DFT results

HSE06 predicts that Al<sub>6</sub>MgAs<sub>4</sub>Te<sub>4</sub> [F-43m] has a calculated band gap E<sub>g</sub> of 2.34 eV.
r²SCAN+rVV10 predicts that VLaP<sub>2</sub> [C2/c] has a calculated band gap E<sub>g</sub> of 0.00 eV.